First-principles data

When the F_O–Sr_La pair in rhombohedral LaAlO3 (R-3c, no. 167) (charge 0, atom: O with 2 Al at 1.89 Å, 3 La at 2.57 to 2.76 Å and 1 Sr at 2.61 Å, 2.6 Å from the defect) is calculated with DFT (r2SCAN), the O Bader charge q (ground state) is -1.57 e and the shift in the QTAIM atomic charge of O from its value in the defect-free crystal is -0.02 e.